WC gives C11b MoGe2 (ε_biax = +2.4% in the (100) plane, all other strains zero) an electronic density of states near the Fermi level (within about 0.2 eV) of 0.300 states/eV per atom, an average v_F of 3.903 10⁵ m/s, a ΔE vs. the undeformed cell of 21.37 meV per atom and a mean in-plane stress σ_∥ (positive = tensile) of 8.862 GPa.

DFT-PBEsol predicts that Mo3Co3Al2 in #155 has a volume of 13.1 Å^3/atom.

DFT-PBEsol gives Ag3AlF8 in #21 (+2% axial strain in the [100] direction) an electronic density of states near the Fermi level (within about 0.4 eV) of 0.509 states/eV per atom, a ΔE vs. the undeformed cell of 0.254 meV per atom and a stress along the uniaxial loading direction (positive for tension) of 0.534 GPa.

r2SCAN+D3(BJ) gives β-TeO2 (-3% biaxial strain parallel to (001)) a hole effective mass (harmonic mean over directions) of 0.814 m_e, a ΔE vs. the undeformed cell of 7.962 meV per atom and a mean in-plane stress σ_∥ (positive = tensile) of -2.730 GPa.

DFT-PBEsol predicts that LuAgMo2O8 in #164 (at 5 gigapascals) has a CBM effective mass of 1.74 m_e.

PET-OMAD-S (machine-learned potential) predicts that Ba3Be3As2PH3 in #146 (+2.4% biaxial strain parallel to (10-10)) has a volume of 18.1 Å^3/atom.

DFT-PBEsol predicts that Ca2Pt2GaSn3 in Cm has a volume of 21.4 Å^3/atom.

mBEEF predicts that CaNaAuGeS4 in C2 (-4.5% biaxial strain in the (010) plane, other dimensions held) has a CBM effective mass of 0.56 m_e.

DFT-HSE06 gives Hf2VC2N in #44 a formation energy of -1.02 eV/atom.

DFT-PBEsol predicts that Ti2FeCo2 in #71 has an electronic density of states near the Fermi level (within about 0.2 eV) of 1.232 states/eV per atom, a DOS spin polarization near E_F of -18.05 % and a maximum local spin moment of 1.464 Bohr magnetons.

DFT-HSE06 predicts that brownmillerite-type Sr2In2O5 has a calculated electronic band gap of 2.30 eV.

rMS-RPBEl gives Ti4RuAu in P4/mmm (on the lattice of Zr4RuAu) an electronic density of states near the Fermi level (within about 0.2 eV) of 0.779 states/eV per atom.